[hybrid DFT (HSE06)] Ca₂Os₃B₅ (C2), crystal structure from r²SCAN, cell edges b, c, a in order of increasing length: mean Fermi velocity = 4.07 ×10⁵ m/s
[r2SCAN + SOC] Sr₂Cu₂O₅ (Pbam), geometry optimized at the r²SCAN level, axis convention c < a < b (remark: it has a gap, or nearly one, in some functional, so may be no metal): mean Fermi velocity = 2.46 ×10⁵ m/s
[r2SCAN + SOC] Hf₅Ge₃ (P6₃/mcm), geometry optimized at the r²SCAN level: mean Fermi velocity = 4.29 ×10⁵ m/s
[DFT (PBEsol)] Hf₅Rh₂In₄ (Pbam), geometry optimized at the r²SCAN level, axis convention c < a < b: mean Fermi velocity = 4.63 ×10⁵ m/s
[DFT (PBEsol)] LuPd₂Si₂ (I4/mmm), geometry optimized at the r²SCAN level: mean Fermi velocity = 6.60 ×10⁵ m/s
[DFT (PBEsol)] CaRhIn (Pnma), r²SCAN meta-GGA geometry, axes labelled c, a, b from longest to shortest: mean Fermi velocity = 5.59 ×10⁵ m/s
[LAK] BaCd11 (I41/amd), r2SCAN structure: mean Fermi velocity = 8.50 ×10⁵ m/s
[LAK] MAX-phase Ti₂GaC, geometry optimized at the r²SCAN level: mean Fermi velocity = 5.38 ×10⁵ m/s
[r2SCAN + SOC] ZrNiGa (P-62m), r2SCAN structure: mean Fermi velocity = 4.24 ×10⁵ m/s
[r2SCAN + SOC] rock-salt zirconium(III) nitride, geometry optimized at the r²SCAN level: mean Fermi velocity = 10.8 ×10⁵ m/s
[hybrid DFT (HSE06)] YAlSi (Cmcm), relaxed using the r2SCAN functional, a the shortest axis and b the longest: mean Fermi velocity = 8.33 ×10⁵ m/s
[DFT (r2SCAN)] Zr₂CuSi₄ (Cmcm), geometry optimized at the r²SCAN level, axis convention c < a < b: mean Fermi velocity = 5.54 ×10⁵ m/s